DFT results

When Si5C3Ge2 in R3m (at 2.5 GPa) is calculated with DFT (PBEsol), the cell volume per atom is 13.3 Å3/atom.

When In2GaAlSb4 in Cm (+1.5% biaxial strain in the (001) plane) is calculated with DFT (LDA), the E_strain is 3.678 meV atom⁻¹ and the average in-plane stress (σxx + σyy)/2 (tensile > 0) is 1.244 GPa.